Simulation summary

We ran r²SCAN+rVV10 on initially clean GaAs(110) after adsorption of 11.8 H atoms per nm² (1.35 nm² supercell) (remark: a rebuilt layer, which a real surface needn't reach; from a provisional projection) and found that its average ICOHP of the H-Ga bonds for added H coordinated to 1 Ga is -5.85 eV and its mean ICOBI per H–Ga bond, added H with 1 Ga neighbours is 0.92.